Calculated properties

Calculations on the reaction Si2Cl6(g) → Si2Cl5* + Cl* (dissociative adsorption) at the two atoms of one dimer (bare Si and bare Si) on otherwise chlorine-terminated Si(001)-2×1 surface (2.36 nm² cell) with r²SCAN+rVV10 (remark: its k-points omit Γ, so the gap may be too wide) yield a calculated thin-slab E_g including surface states prior to reaction of 1.16 eV, a calculated thin-slab band gap with surface states for the activated complex of 1.70 eV and a calculated thin-slab E_g including surface states in the adsorbed-product state of 1.85 eV.